O vacancy near the amorphous ZrO2/amorphous SiO2 interface (3.1 Å deep in the a-SiO2 layer measured from interface 1, bonded to 2 Si) was studied in TASK (remark: one site in one model; shallow levels aren't counted), where its stable charge state at the VBM of amorphous ZrO2 equals 2 e and its stable charge state at the CBM of amorphous ZrO2 equals 0.00 e. O vacancy near the amorphous ZrO2/amorphous Al2O3 interface (5.7 Å deep in the a-ZrO2 layer measured from interface 1, bonded to 3 Zr) was studied in TASK (remark: one site in one model; shallow levels aren't counted; a lower structure may be missing), where its stable charge state at the VBM of amorphous ZrO2 equals 2 e and its stable charge state at the CBM of amorphous ZrO2 equals 0.00 e.